Within PBEsol, Os substituting for Ru in BaRuO4F (C2/m) (1 in 4) is found to have a unit-cell edge length a of 10.52 Å, a lattice constant b of 8.269 Å, a c of 7.372 Å, an average bond length at the dopant site (4 nearest neighbors) of 1.724 Å and a relative change in volume per atom of 0.540 %.
As substituting for Te (site 1 of 4) in TiMoTe4 (P-3m1) (1 in 24) was studied in r²SCAN+rVV10, where its unit-cell edge length a equals 3.651 Å, its c equals 27.97 Å, its average bond length at the dopant site (3 nearest neighbors) equals 2.519 Å and its relative change in volume per atom equals 0.102 %.